DFT results

compound  space group  functional  result
Cu4SnP10  R3m  r2SCAN meta-GGA  stiffness coefficient c11 145 GPa; stiffness coefficient c12 23.4 GPa; stiffness coefficient c13 18.6 GPa; stiffness coefficient c33 188 GPa; stiffness coefficient c44 55.0 GPa; stiffness coefficient c14 17.9 GPa
strontium palladium phosphide (Sr₃Pd₂P₃)  Cmcm, #63  r2SCAN meta-GGA  stiffness coefficient c11 134 GPa; stiffness coefficient c12 40.4 GPa; stiffness coefficient c13 39.5 GPa; stiffness coefficient c22 114 GPa; stiffness coefficient c23 43.0 GPa; stiffness coefficient c33 118 GPa
Ta₃Mo(PO₄)₆  R3, #146  r2SCAN+U  stiffness coefficient c15 -1.7 GPa
AgCrGeS₃  Cmcm, #63  r2SCAN meta-GGA  stiffness coefficient c44 18.1 GPa; stiffness coefficient c55 33.4 GPa; stiffness coefficient c66 25.8 GPa